Calculated properties

Within HSE06 on r2SCAN+rVV10 geometries, Y-doped 180° (100) domain wall (Y on the Hf site) in the polar orthorhombic Pca2_1 phase of HfO₂ (tetragonal mode preserved across the wall, polar layers in registry, charge state -1, defect at (0, 0, 0) in the nonpolar parent cell, one defect per 51 Å² of wall, wall motion with O remaining inside its cation tetrahedron) (remark: not checked against measurements; depends on the cell's width) is found to have a barrier to domain-wall motion in the defect-free reference, same wall area of 0.337 eV.